Calculated properties

Compound & Space group & Method & Remark & Result \\
\hline
In$_3$MgBa$_4$ & #123 & r²SCAN & metallic, and in good metals electrons carry most of the heat & ratio of bulk modulus to shear modulus 1.48; longitudinal elastic wave velocity (v$_l$) 2.90 km/s; shear wave velocity 1.73 km/s; average sound velocity 1.92 km/s; Debye temperature T$_D$ 168 K; minimal lattice thermal conductivity (k$_{min}$) 0.31 W/mK \\
Zn$_4$YSi$_2$ & #65 & r²SCAN & - & electronic DOS at the Fermi energy 0.25 per eV per atom \\
ScCrCl6 & C2 & r2SCAN+U+rVV10 & - & fully spin-polarised energy range at the top of the valence band 0.29 eV; opposite-spin conduction band edge above the CBM 0.82 eV \\
Mn$_3$OF$_5$ & #1 & r2SCAN+U & - & distance between the nearest manganese and oxygen atoms 1.88 Å; distance between the nearest manganese and fluorine atoms 2.00 Å \\
USeBr & P-1 & r2SCAN+rVV10 & - & n(U 6d) per atom summed over filled states 1.8; n(U 5f) per atom summed over filled states 3.2; U 5f-band center vs. VBM (occupied states) -0.30 eV; n(Se 4p) per atom summed over filled states 4.5; Se 4p-band center vs. VBM (occupied states) -3.42 eV; n(Br 4p) per atom summed over filled states 5.3 \\
Ga$_4$Ru$_2$Sc$_3$ & #12 & r²SCAN & - & volume-normalised absorption cross-section of a small spherical particle in water over 400–700 nm 13 μm²/μm³; volume-normalised absorption cross-section of a small spherical particle in water over 700–1350 nm 4.0 μm²/μm³ \\
Au$_2$Cu & #139 & r²SCAN & - & plasma frequency 8.26 eV; RMS Fermi velocity 12.2 ×10⁵ m/s; electrical resistivity times electron MFP 9.01 ×10⁻¹⁶ Ω m²; smallest intraband plasma frequency 8.25 eV; largest principal value of ω$_p$ 8.28 eV; best-axis ρλ 8.87 ×10⁻¹⁶ Ω m² \\
Co$_6$PaSi$_4$ & #187 & r²SCAN & - & electronic DOS at the Fermi energy 0.43 per eV per atom \\
C$_{10}$H$_{10}$ClFN$_2$OS & #2 & r2SCAN+rVV10 & - & electron effective mass m$_e$* along the b direction 3.6 m0; electron effective mass in a direction tilted 2 degrees from the a axis 18 m0 \\
GaBaSbF & #129 & HSE06 & - & calculated band-gap energy 0.00 eV \\
AlY$_3$N & #63 & r²SCAN & - & elastic constant C$_{11}$ 159 GPa; elastic constant C$_{12}$ 49.3 GPa; elastic constant C$_{13}$ 44.1 GPa; elastic constant C$_{22}$ 133 GPa; elastic constant C$_{23}$ 52.2 GPa; elastic constant C$_{33}$ 160 GPa \\
TaTi$_2$Mg$_3$N$_6$ & #12 & r²SCAN & - & electronic DOS at the Fermi energy 0.21 per eV per atom \\
CoTi$_6$Te$_2$ & #189 & r²SCAN & - & absorptive part of the interband relative permittivity at 0.5 eV 33; absorptive part of the interband relative permittivity at 0.75 eV 52; absorptive part of the interband relative permittivity at 1 eV 44; absorptive part of the interband relative permittivity at 1.25 eV 35; absorptive part of the interband relative permittivity at 1.5 eV 27; absorptive part of the interband relative permittivity at 2 eV 20 \\
potassium fluorotantalate (K$_2$TaF$_7$) & #62 & r²SCAN & - & energy above the convex hull 12 meV per atom; cohesion energy 5.04 eV per atom; D$_{calc}$ 4.07 g/cm3; formation energy per atom including spin-orbit coupling -3.458 eV per atom \\
PaSrLi$_2$Cl$_8$ & #65 & HSE06 & - & calculated minimum direct band gap 3.29 eV \\
Sc4PTe2S & P2/m & r²SCAN & - & electric field gradient V$_{zz}$ at P 0.19 ×10²¹ V/m²; EFG asymmetry parameter η at the P site 0.18; electric field gradient V$_{zz}$ at S -0.88 ×10²¹ V/m²; EFG asymmetry parameter η at the S site 0.67; S quadrupolar coupling magnitude 1.48 MHz; highest zero-field quadrupole resonance frequency of the S nuclei 0.795 MHz \\
Sr2MgAu7 & P-4m2 & r²SCAN & - & absorptive part of the interband relative permittivity at 0.5 eV 83; absorptive part of the interband relative permittivity at 0.75 eV 42; absorptive part of the interband relative permittivity at 1 eV 26; absorptive part of the interband relative permittivity at 1.25 eV 17; absorptive part of the interband relative permittivity at 1.5 eV 15; absorptive part of the interband relative permittivity at 2 eV 9.4 \\
Au$_3$PtPd$_6$ & #55 & r²SCAN & - & electronic DOS at the Fermi energy 1.00 per eV per atom \\
AgEuFr$_2$F$_6$ & #225 & r²SCAN & - & electron band mass 13.00 m0 \\
IrRu$_2$Sc$_3$ & #164 & r²SCAN & metallic, and in good metals electrons carry most of the heat & ratio of bulk modulus to shear modulus 2.30; longitudinal elastic wave velocity (v$_l$) 5.34 km/s; shear wave velocity 2.80 km/s; average sound velocity 3.14 km/s; Debye temperature T$_D$ 368 K; minimal lattice thermal conductivity (k$_{min}$) 0.95 W/mK \\
Fe$_2$MgCl$_8$ & #12 & r2SCAN+U+rVV10 & Some of its fitted couplings may be false, so none of these values can be relied on & paramagnetic Curie temperature θ$_p$ -39 K \\
MgZr2Au3 & P4/mmm & r²SCAN & - & product of resistivity and electron mean free path along the least favourable axis 16.4 ×10⁻¹⁶ Ω m² \\
Cs$_3$N$_4$H$_{12}$F$_3$ & #220 & r²SCAN & - & n(F 2p) per atom summed over filled states 5.8; F 2p-band center vs. VBM (occupied states) -1.27 eV \\
Al$_6$Au$_{12}$Cu & #148 & r²SCAN & - & absorptive part of the interband relative permittivity at 3 eV 8.7; absorptive part of the interband relative permittivity at 5 eV 5.1 \\